| crystal | system | theory | remark | Bader charge transfer per unit area, S (positive when the S donates electrons) [e/nm²] |
|---|---|---|---|---|
| bcc Mo(110)/S/bcc Mo(110) junction with 12.5 S atoms per nm² | listed from the bottom up, close-packed rows parallel | r2SCAN meta-GGA | an idealized interface | -11.3 |